DFT results

Formula	Symmetry	System	Method	Result
HfRuN	P4/nmm	-	DFT-PBEsol	density of states within about 0.2 eV of the Fermi level 0.688 states/eV per atom; shear modulus (Hill average) 155.9 GPa; Young's modulus (Hill average) 394.5 GPa; elastic constant C11 479.4 GPa; elastic constant C12 221.1 GPa; elastic constant C13 165.7 GPa
Ni3Ge	P63/mmc, hexagonal	uniaxial strain ∥ [1-100]: +2.4%	r2SCAN-L	density of states within about 0.2 eV of the Fermi level 0.691 states/eV per atom; energy relative to the unstrained cell 4.232 meV/atom; uniaxial stress, positive in tension 4.896 GPa
PtSeTe	P-3m1, trigonal	-2.25% axial strain along [1-100] at fixed cross-section	vdW-DF-cx	density of states within about 0.2 eV of the Fermi level 0.415 states/eV per atom
CuGeSbTe	R3m, rhombohedral	+3.6% shear, axes [0001] and [11-20]	DFT-HSE06	density of states within about 0.2 eV of the Fermi level 0.093 states/eV per atom; energy relative to the unstrained cell 2.644 meV/atom; shear stress 0.863 GPa